First-principles data

| Formula | Space group | System | Functional | Remark | Result |
|---|---|---|---|---|---|
| SnTaTi2 | P4_2/mmc | Ti-site Mn (Mn_Ti), 1 in every 16 substituted | DFT (r2SCAN) | doubtful: the cells may be in different spin or electronic states, so their differences needn't come from the stated change | substitution energy 0.06 eV |
| V4ZrHf | F-43m | Hf-site Ta (Ta_Hf), 1 in every 4 substituted | DFT (r2SCAN) | - | substitution energy -0.40 eV |
| FeTi2Ta | Ama2 | - | DFT (r2SCAN) | doubtful: the cells may differ in a second way, such as a distortion that only some of them made, so their differences needn't come from the stated change | energy of mixing from Ta3Fe and Ti3Fe in the Pm-3n structure -18.36 meV/atom |
| HgCdS2 | - | (100)-oriented film, approximately 10 Å thick, {110} in cubic notation | sX-LDA | - | computed band gap 1.62 eV |